Calculated properties

Task: estimate the ωB97M-V/SMD//B3LYP-D4 result for aqueous-phase scission of the silicon–oxygen bond in Si(OSiH$_3$)F$_2$-OSiH$_3$ (a molecular model for SiO$_2$) by the HF$_2$⁻ ion (1 extra explicit H2O, etchant concentration 1 mol/L, stepwise via adduct) (remark: this method missed its lab check; with so few waters the barrier may be far off).
Answer: electronic part (gas phase) of the Gibbs activation barrier at 25 °C 57.4 kJ/mol, implicit solvation term in ΔG‡ (25 °C) -25.0 kJ/mol, zero-point vibrational energy (ZPVE) contribution to the Gibbs energy of activation at 25 °C -3.8 kJ/mol, thermal enthalpy component of the free energy barrier at 25 °C -4.8 kJ/mol and −TΔS‡ at 25 °C 12.6 kJ/mol

Task: estimate the ωB97M-V/SMD//B3LYP-D4 result for the Si-Si cleavage reaction between F⁻(aq) and the Si(SiH$_3$)F$_2$-SiH$_3$ cluster model of silicon (6 additional explicit water molecules, 1 M etchant, associative mechanism) (remark: this method missed its lab check).
Answer: electronic part (gas phase) of the Gibbs activation barrier at 25 °C 65.3 kJ/mol, implicit solvation term in ΔG‡ (25 °C) -7.1 kJ/mol, zero-point vibrational energy (ZPVE) contribution to the Gibbs energy of activation at 25 °C -4.4 kJ/mol, thermal enthalpy component of the free energy barrier at 25 °C -5.2 kJ/mol and −TΔS‡ at 25 °C 12.3 kJ/mol